crystal  space group  case  method  remark  result
trigonal CoNb$_{2}$  P$\bar{3}$m1, no. 164  -  PBEsol+DMFT  -  largest local d moment surviving at long times in the paramagnet 0.676 μ_B; max. d-shell μ$_{inst}$ 1.749 μ_B; mass enhancement m*/m 1.829
tetragonal Cu$_{2}$MnMgN  P4/mmm, no. 123  -  LAK  not the ground state  average DOS within approximately ±0.2 eV of the Fermi level 0.335 states/eV per atom; spin polarization near E$_{F}$ -2.98 %; maximum spin magnetic moment on a single atom 3.551 μ_B
Ag2CuIn2  I4/mmm  -  r2SCAN  -  unit-cell edge length a 3.219 Å; c 18.34 Å; density 8.894 g/cm^3; ⟨d$_{NN}$⟩ 2.808 Å
hexagonal Co$_{3}$TaB$_{2}$  P6/mmm, no. 191  -  PBEsol  -  elastic stiffness coefficient c$_{33}$ 473.4 GPa; elastic stiffness coefficient c$_{44}$ 203.3 GPa; Poisson's ratio (Voigt–Reuss–Hill average) 0.258; longitudinal sound velocity v$_{l}$ (polycrystalline) 7.041 km/s; transverse sound velocity v$_{t}$ of the polycrystalline aggregate 4.024 km/s; Debye temperature from elastic constants 626.6 K
Cs2TlCl5  I4mm  +1.5% uniaxial strain along [110], other dimensions held  r2SCAN  -  hole eff. mass (directional harmonic avg.) 2.342 mₑ; E$_{strain}$ 0.103 meV per atom; tension-positive uniaxial stress 0.220 GPa
triclinic NO$_{2}$  P$\bar{1}$, no. 2  at 3 GPa  HSE06+D3  doubtful  hole eff. mass (directional harmonic avg.) 1.381 mₑ
Zn6Hg2S6TeSe  Imm2  -  AM05  -  hole eff. mass (directional harmonic avg.) 0.254 mₑ
tetragonal WZr$_{3}$Ta$_{4}$  P4/mmm, no. 123  -  PBEsol  -  average DOS within approximately ±0.2 eV of the Fermi level 1.542 states/eV per atom
trigonal MnLaSbO$_{6}$  P312, no. 149  -  PBEsol  -  calculated E$_{gap}$ 1.5 eV
cubic PbCuDy  F$\bar{4}$3m, no. 216  -  r2SCAN  -  volume per atom 24 Å3/atom
tetragonal MnInAgTe$_{2}$  I$\bar{4}$m2, no. 119  -  GAM  doubtful: it includes the strain energy of another functional's geometry  E$_{form}$ 0.0 eV per atom
monoclinic GeS$_{3}$  P2$_{1}$/m, no. 11  fixed GeSe$_{3}$ cell  r²SCAN+rVV10  -  ⟨d$_{NN}$⟩ 2.162 Å; mean distance between the S site and its first-shell neighbors 2.408 Å
orthorhombic AlGa$_{2}$Te$_{4}$  Aem2, no. 39  -  rVV10  -  average DOS within approximately ±0.4 eV of the Fermi level 0.265 states/eV per atom
C6H10O3  P32  at 8 GPa  r²SCAN+D3(BJ)  -  calculated min. direct gap 4.795 eV
tetragonal CuRhMg$_{5}$  P4/mmm, no. 123  -  LDA  -  volume per atom 18 Å3/atom
Al3Ni4  I4/mmm  -  PBEsol  -  average DOS within approximately ±0.2 eV of the Fermi level 0.619 states/eV per atom